r2SCAN+rVV10 with HSE06 band edges gives Bi2O2Se(112) on hexagonal BN(0001) a valence band offset of the film with respect to the substrate of 1.62 eV and a conduction band offset of the film with respect to the substrate of -2.95 eV. r2SCAN+rVV10 with HSE06 band edges predicts that TeO2(101) on BeSiN2(010) has a valence band offset of the film with respect to the substrate of -1.04 eV and a conduction band offset of the film with respect to the substrate of -3.42 eV. r2SCAN+rVV10 with HSE06 band edges predicts that Fm-3m Xe(110) on F-43m BN(110) has a valence band offset of the film with respect to the substrate of -0.177 eV and a conduction band offset of the film with respect to the substrate of 1.00 eV. r2SCAN+rVV10 with HSE06 band edges predicts that MgTe(10-10) on AgYTe2(100) has a valence band offset of the film with respect to the substrate of -0.609 eV and a conduction band offset of the film with respect to the substrate of 1.07 eV. r2SCAN+rVV10 with HSE06 band edges gives La2SiO5(100) on AgCuS(001) a valence band offset of the film with respect to the substrate of -2.45 eV and a conduction band offset of the film with respect to the substrate of 2.66 eV. r2SCAN+rVV10 with HSE06 band edges gives hexagonal CdS(10-10) on RbPrSe2(10-14) (remark: 4f levels left out) a valence band offset of the film with respect to the substrate of -0.611 eV and a conduction band offset of the film with respect to the substrate of -0.934 eV. r2SCAN+rVV10 with HSE06 band edges predicts that Er2O2Se(01-11) on LiBr(100) (remark: 4f levels left out) has a valence band offset of the film with respect to the substrate of 1.62 eV and a conduction band offset of the film with respect to the substrate of -1.54 eV. r2SCAN+rVV10 with HSE06 band edges gives BaSe(100) on Li2AgSb(100) a valence band offset of the film with respect to the substrate of -3.00 eV and a conduction band offset of the film with respect to the substrate of -0.995 eV. r2SCAN+rVV10 with HSE06 band edges gives GdNbO4(010) on Bi2Te2S(0001) (remark: 4f levels left out) a valence band offset of the film with respect to the substrate of -2.77 eV and a conduction band offset of the film with respect to the substrate of 2.18 eV. r2SCAN+rVV10 with HSE06 band edges predicts that Si2N2O(110) on Li2CN2(101) has a valence band offset of the film with respect to the substrate of -1.11 eV and a conduction band offset of the film with respect to the substrate of 0.623 eV. r2SCAN+rVV10 with HSE06 band edges gives F-43m BN(111)B on Cmc21 Al4CO4(110) a valence band offset of the film with respect to the substrate of 0.536 eV and a conduction band offset of the film with respect to the substrate of 1.12 eV. r2SCAN+rVV10 with HSE06 band edges predicts that Sr2TiO4(001) on PbF4(001) has a valence band offset of the film with respect to the substrate of 3.11 eV and a conduction band offset of the film with respect to the substrate of 2.89 eV. r2SCAN+rVV10 with HSE06 band edges gives C2/c SrGa4O7(100) on Pnnm RuAs2(010) a valence band offset of the film with respect to the substrate of -2.41 eV and a conduction band offset of the film with respect to the substrate of 0.970 eV. r2SCAN+rVV10 with HSE06 band edges predicts that Y3Al5O12(110) on LaLuO3(001) has a valence band offset of the film with respect to the substrate of -0.823 eV and a conduction band offset of the film with respect to the substrate of -1.13 eV. r2SCAN+rVV10 with HSE06 band edges predicts that R-3c Cr2O3(0001) on P63/mmc MoSe2(0001) has a valence band offset of the film with respect to the substrate of -1.03 eV and a conduction band offset of the film with respect to the substrate of 2.11 eV. r2SCAN+rVV10 with HSE06 band edges predicts that CaWO4(112) on In2Se3(10-10) has a valence band offset of the film with respect to the substrate of -2.71 eV and a conduction band offset of the film with respect to the substrate of 1.01 eV. r2SCAN+rVV10 with HSE06 band edges predicts that P42/nmc HfO2(001) on I-42m Ag2BaGeS4(001) has a valence band offset of the film with respect to the substrate of -3.00 eV and a conduction band offset of the film with respect to the substrate of 1.68 eV. r2SCAN+rVV10 with HSE06 band edges gives F-43m ScPtSb(110) on F-43m SiC(110) a valence band offset of the film with respect to the substrate of 1.77 eV and a conduction band offset of the film with respect to the substrate of 0.322 eV. r2SCAN+rVV10 with HSE06 band edges predicts that Fm-3m SrO(100) on Fm-3m TbN(100) (remark: 4f levels left out) has a valence band offset of the film with respect to the substrate of -2.70 eV and a conduction band offset of the film with respect to the substrate of 1.35 eV. r2SCAN+rVV10 with HSE06 band edges gives FeP2(010) on BeTe(110), coincidence cell 2 a valence band offset of the film with respect to the substrate of -0.303 eV and a conduction band offset of the film with respect to the substrate of -1.07 eV. r2SCAN+rVV10 with HSE06 band edges predicts that MgTi2O5(023) on Ta3N5(023) has a valence band offset of the film with respect to the substrate of -1.91 eV and a conduction band offset of the film with respect to the substrate of 0.301 eV. r2SCAN+rVV10 with HSE06 band edges predicts that NaI(100) on MgTa2O6(100) has a valence band offset of the film with respect to the substrate of 2.16 eV and a conduction band offset of the film with respect to the substrate of 2.18 eV. r2SCAN+rVV10 with HSE06 band edges gives CdAs2(100) on AlAs(111)A a valence band offset of the film with respect to the substrate of 0.629 eV and a conduction band offset of the film with respect to the substrate of -0.442 eV. r2SCAN+rVV10 with HSE06 band edges predicts that Fm-3m PbTe(111) on Cmc21 Cs2S3(110) has a valence band offset of the film with respect to the substrate of 0.418 eV and a conduction band offset of the film with respect to the substrate of -1.61 eV. r2SCAN+rVV10 with HSE06 band edges gives I4/mmm Ca4Bi2O(001) on R-3m MgAl2Se4(0001) a valence band offset of the film with respect to the substrate of 2.11 eV and a conduction band offset of the film with respect to the substrate of 1.07 eV. r2SCAN+rVV10 with HSE06 band edges gives Cu3TaTe4(110) on CuInSe2(110) a valence band offset of the film with respect to the substrate of 0.493 eV and a conduction band offset of the film with respect to the substrate of 1.38 eV. r2SCAN+rVV10 with HSE06 band edges predicts that Cu2ZnGeSe4(001) on SiO2(001) [I-42d] has a valence band offset of the film with respect to the substrate of 3.84 eV and a conduction band offset of the film with respect to the substrate of -3.19 eV. r2SCAN+rVV10 with HSE06 band edges predicts that MgGeN2(010) on cubic ZnS(110), coincidence cell 2 has a valence band offset of the film with respect to the substrate of -1.02 eV and a conduction band offset of the film with respect to the substrate of -0.262 eV. r2SCAN+rVV10 with HSE06 band edges gives BaO(100) on tetragonal HfO2(001) a valence band offset of the film with respect to the substrate of 2.66 eV and a conduction band offset of the film with respect to the substrate of -0.413 eV. r2SCAN+rVV10 with HSE06 band edges predicts that P63/m Si3N4(10-10) on Pnma GdScO3(001) (remark: 4f levels left out) has a valence band offset of the film with respect to the substrate of 1.68 eV and a conduction band offset of the film with respect to the substrate of 1.18 eV. r2SCAN+rVV10 with HSE06 band edges predicts that LiCl(100) on cubic C(100) has a valence band offset of the film with respect to the substrate of -1.57 eV and a conduction band offset of the film with respect to the substrate of 1.02 eV. r2SCAN+rVV10 with HSE06 band edges gives Fm-3m Li2Te(111) on Imm2 SrSi6N8(010) a valence band offset of the film with respect to the substrate of -0.694 eV and a conduction band offset of the film with respect to the substrate of -2.22 eV.